DFT results

Task: estimate the r2SCAN+rVV10 result for the reaction N-Zr(C5H5)(NMe2)2* + NH3 → N-Zr(C5H5)(NH2)(NMe2)* + HNMe2 (co-reactant's ligand exchange; following N-H* + ZrCp(NMe2)3 → N-Zr(C5H5)(NMe2)2* + HNMe2; the grafted Zr is bonded to one NH of the surface) on β-Si₃N₄(0001) terminated with 6.0 NH₂ and 6.0 NH groups per nm² (1.50 nm² surface cell).
Answer: length of the newly formed Zr-N bond in the product 2.07 Å